Simulation summary

compound; symmetry; functional; remark; highest phonon wavenumber at q = 0 (without LO–TO splitting) [cm-1]
monoclinic Ni4InSb; #12; MACE-MPA-0 (machine-learned potential); without LO-TO splitting; 195